Simulation summary

r²SCAN gives tetragonal ScInN₂ (space group P4/nmm) an a-axis lattice constant of 3.245 Å, a length of lattice vector c of 9.182 Å, a crystal density of 6.448 g/cm^3 and a mean nearest-neighbour (NN) spacing of 2.249 Å. WC predicts that tetragonal CaAl₂Te₄ (space group P4/nbm) has a formation energy from the elements of -0.77 eV atom⁻¹. PET-OMat-S (machine-learned potential) gives orthorhombic MgCd₄S₂Se₃ (space group Imm2) a V/N of 27.7 A^3/atom. PBEsol predicts that VSi (space group P213) (remark: without LO-TO splitting) has a highest optical phonon frequency at Γ of 474 cm-1.